Computed values

Within DFT-r2SCAN, K2AgCuO4 (Amm2) is found to have a crystallographic density Dx of 3.59 g/cm3 and a cohesive energy Ec of 3.44 eV atom⁻¹. KO9S2V (#19) was studied in DFT-r2SCAN, where its crystallographic density Dx equals 2.78 g/cm3, its signed distance to the hull of all other phases (positive above) equals -19 meV/atom and its cohesive energy Ec equals 4.70 eV atom⁻¹. Within DFT-PBE, PrCo4B (P6/mmm) is found to have a crystallographic density Dx of 8.29 g/cm3, a signed distance to the hull of all other phases (positive above) of 35 meV/atom and an electronic DOS g(EF) of 1.18 per eV per atom. Mn2Se3 (R3m) was studied in DFT-r2SCAN, where its crystallographic density Dx equals 5.37 g/cm3, its signed distance to the hull of all other phases (positive above) equals 60 meV/atom, its cohesive energy Ec equals 3.53 eV atom⁻¹ and its electronic DOS g(EF) equals 0.52 per eV per atom.